First-principles data

* nonpolar o-HfO2 (Pbcn) with a cation-site Si fraction of 3.12% and uncompensated vacancies on 3.12% of the O sites, zero external stress, random alloy modelled by one Hf31SiO62 SQS: r2SCAN+rVV10 (remark: not checked against measurements) theoretical band gap (counting any defect levels) 1.53 eV
* polar orthorhombic (Pca21) Hf0.5Zr0.5O2 with Ga on 6.25% of the cation sites and compensating vacancies on 1.56% of the O sites, (111) film at -1% biaxial strain, one quasi-random Hf15Zr15Ga2O63 cell: HSE06 on r2SCAN+rVV10 geometries (remark: not checked against measurements) theoretical band gap (counting any defect levels) 5.21 eV
* tetragonal Hf0.5Zr0.5O2 (P42/nmc) with cation sites 12.5% occupied by Nb and 3.12% vacant as charge compensation, zero external stress, random alloy modelled by one Zr14Hf13Nb4O64 SQS: HSE06 (remark: not checked against measurements; the tetragonal cell is distorted, and is tetragonal only on average) theoretical band gap (counting any defect levels) 4.82 eV
* TiO2:Al (rutile, 2 Al_Ti + 1 V_O in 8 f.u.), lowest arrangement found, (110) film strained 50% of the way to the lattice of SnO2, space group P1: DD-PBE0 on r2SCAN+rVV10 geometries (remark: not checked against measurements) theoretical band gap 3.80 eV
* wurtzite AlN doped with 45.8% Sc on the cation sites, zero external stress, random alloy modelled by one Al26Sc22N48 SQS: HSE06 on r2SCAN+rVV10 geometries (remark: this method missed its lab check) theoretical band gap (counting any defect levels) 4.07 eV
* rutile TiO2, (110)-oriented film under -1% biaxial strain, space group Imma: HSE06 on r2SCAN+rVV10 geometries (remark: not checked against measurements) theoretical band gap 3.45 eV
* wurtzite GaN with Zn on 16.7% of the cation sites and Ge on 16.7% of the cation sites, stress-free, one quasi-random Ga32Zn8Ge8N48 cell: HSE06 (remark: this method missed its lab check) theoretical band gap (counting any defect levels) 2.18 eV
* Hf0.5Zr0.5O2 doped with 12.5% V (cation-site basis) in the polar orthorhombic Pca2_1 phase, with 3.12% cation vacancies (cation-site basis) as charge compensation, zero external stress, random alloy modelled by one Zr14Hf13V4O64 SQS: HSE06 (remark: not checked against measurements; the polar phase is strongly distorted) theoretical band gap (counting any defect levels) 3.59 eV
* layered hexagonal (held flat) AlN with Gd on 16.7% of the cation sites, clamped to the wurtzite phase's (0001) plane at +1% biaxial strain, one quasi-random Al40Gd8N48 cell: HSE06 on r2SCAN+rVV10 geometries (remark: this method missed its lab check; 4f levels left out) theoretical band gap (counting any defect levels) 3.01 eV
* perovskite-phase LaScO3, -2% biaxial strain in the (110) film plane, Pnma symmetry: LDA (remark: not checked against measurements) theoretical band gap 3.86 eV
* ZrO2:(Y,F) in the polar Pca2₁ phase, 6.25% cation-site Y and 3.12% anion-site F, zero external stress, random alloy modelled by one Zr30Y2O62F2 SQS: HSE06 on r2SCAN+rVV10 geometries (remark: not checked against measurements) theoretical band gap (counting any defect levels) 5.54 eV
* charge-compensated Al/Sc co-doped polar orthorhombic ZrO2 (Pca2_1) with Al on 3.12% and Sc on 3.12% of cation sites and vacancies on 1.56% of O sites, zero stress, single Zr30AlScO63 SQS, homogeneous polarization switching via the tetragonal phase: HSE06 on r2SCAN+rVV10 geometries theoretical band gap (at the transition state) 5.09 eV
* P21/c monoclinic ZrO2 with 12.5% La and 6.25% Ge cation-site substitution and 3.12% compensating O-site vacancies, zero external stress, random alloy modelled by one Zr26La4Ge2O62 SQS: HSE06 on r2SCAN+rVV10 geometries (remark: not checked against measurements) theoretical band gap (counting any defect levels) 5.03 eV
* polar orthorhombic (Pca21) HfO2 with Y on 12.5% of the cation sites and compensating vacancies on 3.12% of the O sites, (111) film at 0% biaxial strain, one quasi-random Hf28Y4O62 cell: HSE06 on r2SCAN+rVV10 geometries (remark: not checked against measurements) theoretical band gap (counting any defect levels) 5.42 eV
* wurtzite AlN doped with 8.33% Sc on the cation sites, (0001) film, -1% epitaxial strain, one Al44Sc4N48 SQS supercell: r2SCAN (remark: the same calculation in HSE06 missed its lab check) theoretical band gap (counting any defect levels) 4.85 eV
* polar Pca2₁ phase of HfO2 with 6.25 cat.% Si, (001) film, -1% epitaxial strain, one Hf30Si2O64 SQS supercell: HSE06 on r2SCAN+rVV10 geometries (remark: not checked against measurements) theoretical band gap (counting any defect levels) 6.07 eV
* tetragonal (P42/nmc) phase of Hf0.5Zr0.5O2 doped with Ca on 3.12% of cation sites, with 1.56% of the O sites vacant for charge compensation, coherent with the (001) plane of the polar phase at -1% biaxial strain, in its own most stable orientation, one SQS supercell (Zr16Hf15CaO63): PBEsol (remark: not checked against measurements) theoretical band gap (counting any defect levels) 4.00 eV
* cation-codoped polar orthorhombic HfO2 containing Sc (3.12% of cation sites) and Nb (3.12% of cation sites), fully relaxed, one Hf30ScNbO64 SQS, lowest unconstrained polarization switching pathway found for 32 f.u.: HSE06 on r2SCAN+rVV10 geometries theoretical band gap (at the transition state) 4.75 eV
* P21/c phase of Hf0.5Zr0.5O2, coherent with the (001) plane of the polar phase at +2% biaxial strain, in its own most stable orientation, one SQS supercell (Hf16Zr16O64): PBEsol (remark: not checked against measurements) theoretical band gap 3.74 eV
* polar orthorhombic (Pca21) HfO2 with Gd on 3.12% of the cation sites and Nb on 3.12% of the cation sites, stress-free, one quasi-random Hf30GdNbO64 cell, uniform polarization reversal through the tetragonal structure: HSE06 on r2SCAN+rVV10 geometries (remark: 4f levels left out) theoretical band gap (at the transition state) 4.92 eV
* Nb,N-codoped monoclinic ZrO2 (P21/c) with Nb on 6.25% of cation sites and N on 3.12% of anion sites, zero external stress, random alloy modelled by one Zr30Nb2O62N2 SQS: PBEsol (remark: not checked against measurements) theoretical band gap (counting any defect levels) 3.06 eV
* P21/c monoclinic ZrO2 with 6.25% Gd and 3.12% Ge cation-site substitution and 1.56% compensating O-site vacancies, zero external stress, random alloy modelled by one Zr29Gd2GeO63 SQS: HSE06 on r2SCAN+rVV10 geometries (remark: not checked against measurements; 4f levels left out) theoretical band gap (counting any defect levels) 5.22 eV
* monoclinic (P21/c) HfO2 with Sc on 12.5% of the cation sites and compensating vacancies on 3.12% of the O sites, stress-free, one quasi-random Hf28Sc4O62 cell: HSE06 on r2SCAN+rVV10 geometries (remark: not checked against measurements) theoretical band gap (counting any defect levels) 5.08 eV
* α-PbO2-type TiO2 with 2 Ga for Ti and 2 Ta for Ti in 8 formula units, lowest arrangement found, stress-free, space group Cc: HSE06 on r2SCAN+rVV10 geometries (remark: not checked against measurements; the α-PbO2-type cell's phonons weren't tested) theoretical band gap 4.43 eV
* wurtzite GaN doped with 33.3% Dy on the cation sites, zero external stress, random alloy modelled by one Ga32Dy16N48 SQS: HSE06 (remark: this method missed its lab check; 4f levels left out) theoretical band gap (counting any defect levels) 2.98 eV
* tetragonal (P42/nmc) phase of ZrO2 doped with Lu on 6.25% of cation sites, with 1.56% of the O sites vacant for charge compensation, coherent with the (111) plane of the polar phase at +2% biaxial strain, in its own most stable orientation, one SQS supercell (Zr30Lu2O63): r2SCAN (remark: not checked against measurements; the tetragonal cell is distorted, and is tetragonal only on average) theoretical band gap (counting any defect levels) 4.44 eV
* periodic (001) heterostructure of rutile-structured TiO2 and SnO2, 3 and 3 cation planes in turn, stress-free, space group Amm2: DD-PBE0 on r2SCAN+rVV10 geometries (remark: not checked against measurements) theoretical band gap 3.63 eV
* Y-doped layered hexagonal Al0.75Sc0.25N (8.33% of cation sites, layers held flat), pinned to the wurtzite polymorph's (0001) surface mesh, biaxial in-plane strain of 0%, cation disorder from a single Al32Sc12Y4N48 SQS: HSE06 on r2SCAN+rVV10 geometries (remark: this method missed its lab check) theoretical band gap (counting any defect levels) 2.56 eV
* zinc blende AlN with O on 12.5% of the anion sites and compensating vacancies on 4.17% of the cation sites, stress-free, Al46N42O6 cell: LDA (remark: the same calculation in HSE06 missed its lab check) theoretical band gap (counting any defect levels) 2.21 eV
* 180° domain wall on (010) in polar orthorhombic (Pca21) HfO2, tetragonal pattern unchanged across the wall, polar layers lined up, nonpolar axes a and b strained by -1.5% and 0%, respectively: HSE06 on r2SCAN+rVV10 geometries (remark: not checked against measurements) theoretical band gap (of a single domain, on the supercell's k-mesh) 6.12 eV, theoretical band gap (with the walls, on the supercell's k-mesh) 6.01 eV, valence band maximum relative to that of a single domain 0.13 eV, conduction band offset relative to a single domain 0.02 eV
* Sr-substituted polar orthorhombic HfO2 with Sr on 3.12% of cation sites and 1.56% of the O sites vacant to compensate it, coherent with the (001) plane of the polar phase at 0% biaxial strain, in its own most stable orientation, one SQS supercell (Hf31SrO63): LDA (remark: not checked against measurements) theoretical band gap (counting any defect levels) 3.64 eV
* zinc-blende-type AlN alloyed with Er at a cation fraction of 33.3%, zero external stress, random alloy modelled by one Al32Er16N48 SQS: PBEsol (remark: the same calculation in HSE06 missed its lab check; 4f levels left out) theoretical band gap (counting any defect levels) 2.61 eV